r²SCAN gives Sr6Ca2ScO9 (space group P-31m) a net moment of 0.00 μB/atom.
r2SCAN+rVV10 predicts that Cs4AgCdSnSb (space group Cm) has a net moment of 0.00 μB/atom.
r2SCAN+U gives MnIr2O4 (space group Fd-3m) a net moment of 0.00 μB/atom.
vdW-DF3-opt2 predicts that Pt5TeSe3 (space group P3m1) has a net moment of 0.00 μB/atom.